Calculated properties

NaFeSn₂O₆ (No. 15), -1.6% biaxial strain in the (001) plane by GGA-PBEsol (remark: not the ground state) → cell volume per atom 13.7 Å³/atom